First-principles data

1. bare InP(110), etch step *PH + HCl(g) → Cl (on 1 In) + *PH-H (HCl splitting its H-Cl bond; once the site has reacted with 1 HCl), 1.47 nm² cell: r2SCAN+rVV10 P-H distance at the transition state (a bond that the reaction forms) 1.68 Å, Cl-H distance at the transition state (a bond that the reaction breaks) 1.64 Å, lower bound on the transition state's imaginary frequency 550 cm-1